DFT results

At the DFT (r2SCAN) level, VPd6Au5 [Immm] shows an electric field gradient (EFG) V_zz at vanadium nuclei of -1.26 ×10²¹ V/m², a quadrupole asymmetry parameter for vanadium of 0.14, an abs(C_Q) for V of 1.58 MHz and a highest nuclear quadrupole resonance frequency of vanadium of 0.339 MHz.

At the DFT (r2SCAN) level, trigonal Sc3ZrC2Se2 [P3m1] shows an electric field gradient (EFG) V_zz at zirconium nuclei of 1.01 ×10²¹ V/m², a quadrupole asymmetry parameter for zirconium of 0.00, an abs(C_Q) for Zr of 4.28 MHz and a highest nuclear quadrupole resonance frequency of zirconium of 1.29 MHz.

At the DFT (r2SCAN) level, Li5SbS [P4/mmm] shows an electric field gradient (EFG) V_zz at antimony nuclei of 1.37 ×10²¹ V/m², a quadrupole asymmetry parameter for antimony of 0.00, an abs(C_Q) for Sb of 18.0 MHz, a highest nuclear quadrupole resonance frequency of antimony of 5.40 MHz, an electric field gradient (EFG) V_zz at sulfur nuclei of 1.10 ×10²¹ V/m² and a quadrupole asymmetry parameter for sulfur of 0.00.

At the DFT (r2SCAN) level, orthorhombic ScZrIr2Ga4 [Amm2] shows an electric field gradient (EFG) V_zz at scandium nuclei of -3.66 ×10²¹ V/m², a quadrupole asymmetry parameter for scandium of 0.69, an abs(C_Q) for Sc of 19.5 MHz, a highest nuclear quadrupole resonance frequency of scandium of 3.97 MHz, an electric field gradient (EFG) V_zz at zirconium nuclei of -8.88 ×10²¹ V/m² and a quadrupole asymmetry parameter for zirconium of 0.65.